First-principles data

According to PBEsol at r²SCAN's lattice, the (H(i)–N(P)) defect complex in cubic gallium(III) phosphide (orthorhombic C_2v center, charge q = -1) (remark: the cell may be too small) has a mean distance from H to 2 Ga neighbours (for the defect's H, 64-site cell, one k-point) of 1.800 Å and a mean distance from N to 2 Ga neighbours (for the defect's N, 64-site cell, one k-point) of 1.999 Å.